| formula | symmetry | case | theory | result |
|---|---|---|---|---|
| LiSe₅S₃ | P1 | - | PBEsol+D3(BJ)+SOC | electronic density of states near the Fermi level (within about 0.4 eV) 0.280 states/eV per atom |
| Ga₃AlP₂As₂ | Amm2 | - | TASK | theoretical bandgap 2.15 eV |
| Sc₂SiGeTe₆ | R3 | - | optPBE-vdW | formation energy from the elements -0.68 eV/atom |
| Zn₅S₄Te | P3m1 | under uniaxial strain of -3% in the [1-100] direction, other dimensions fixed | r2SCAN meta-GGA | lowest optical-branch frequency at the BZ center (negative for an imaginary mode) 22.51 cm^-1 |
| CaCu₂P | I-4m2 | - | HSE06 hybrid DFT | electronic density of states near the Fermi level (within about 0.2 eV) 0.446 states/eV per atom; average band velocity magnitude at E_F 4.417 10⁵ m/s |
| Sb2SnSe5 | P1 | - | GLLB-SC | CBM effective mass 0.78 m_e |
| InAl3N2Sb2 | R3m | - | PET-OMAD-S (machine-learned potential) | atomic volume 19.7 Å³ per atom |
| Zr₂Ti₃Ir | R-3m | - | MS-PBEl | atomic volume 18.3 Å³ per atom |